Simulation summary

Crystal & Space group & Case & Functional & Remark & Result \\
\hline
Sr2GeO4 & P21/c & Ga substituting for Ge, 1 in 4 & HISS & - & theoretical energy gap between occupied and unoccupied states 3.464 eV; net spin magnetic moment per cell 1 Bohr magnetons; maximum local spin moment 0.697 Bohr magnetons \\
stannite HgCu2GeS4 & I-42m, #121 & palladium incorporated on the copper sublattice (PdCu), 1 of 8 replaced & AM05 & doubtful: it includes the strain energy of another functional's geometry & ΔE_sub 0.75 eV \\
orthorhombic ordered Ge0.5Si0.5O2(0 1 0) slab & Cmmm, #65 & 9.2 Å thin film & HSEsol & - & ionization potential (IP) 8.78 eV \\
monoclinic In3NAsSb & Cm, #8 & - & GGA-PBEsol & - & N(E) within ~0.2 eV of E_F 0.143 states/eV per atom; isotropic shear modulus μ (Hill approximation) 24.92 GPa; Young's modulus (Voigt–Reuss–Hill average) 66.22 GPa; Poisson's ratio (Hill) 0.329; Vickers hardness (empirical model) 3.763 GPa; longitudinal sound speed in the polycrystalline material 3.975 km s⁻¹ \\
orthorhombic Al6PtRh5 & Cmmm, #65 & - & GGA-PBEsol & - & N(E) within ~0.4 eV of E_F 0.314 states/eV per atom \\
LiMnPO4 & Cmcm & Cu substituting for Mn, 1 in 4 & GGA-PBEsol & not the ground state & net spin magnetic moment per cell 14 Bohr magnetons; maximum local spin moment 4.126 Bohr magnetons \\
Mg2Zn6S7Se & Cm & neutral Mg vacancy (site 2 of 2), 32-atom cell & r²SCAN & - & average outward movement of the atoms coordinating the defect site 0.004 angstrom; maximum host-atom displacement Δr_max 0.155 angstrom \\
orthorhombic ordered YCdAl0.75Ga0.25 & Imm2, #44 & - & PET-OMat-S (machine-learned potential) & - & cell volume per atom 22.9 Å3/atom \\
hexagonal NiZrGe & P63mc, #186 & - & TASK & - & N(E) within ~0.2 eV of E_F 0.229 states/eV per atom \\
monoclinic PtSn3S4Se4 & Pm, #6 & bismuth incorporated on the tin sublattice (BiSn) (next to 3 S and 3 Se), 1 of 6 replaced & r2SCAN+D3(BJ) & - & ΔE_sub 1.47 eV \\
tetragonal CrW(0 0 1) slab & P4/nmm, #129 & 18.0 Å thin film & GGA-PBEsol & - & N(E) within ~0.2 eV of E_F 0.907 states/eV per atom \\
ZrCu2S3 & - & neutral sulfur monovacancy (VS) (next to 2 Cu and 2 Zr) in a sheet, 36 atoms per supercell & r²SCAN & doubtful & ionization potential (IP) 5.40 eV \\
stannite Cu2ZnSiTe4 & I-42m & In substituting for Cu, 1 in 8 & HSE & doubtful & ΔE_sub 2.07 eV \\
orthorhombic WTiB2(0 1 0) slab & Pmc21, #26 & 4.5 Å thin film & r²SCAN & - & specific surface energy 4.00 J/m2 \\
In5Ga3Se8 & Pm & neutral Ga vacancy (site 1 of 3), 32-atom cell, from the pure elements & r2SCAN+D3(BJ) & - & defect formation energy 2.53 eV \\
AlMg2Ca3 & - & (110)-oriented film, roughly 11 Å in thickness, outermost Ca sites occupied by Sr & GGA-PBEsol & - & electron work function 2.69 eV \\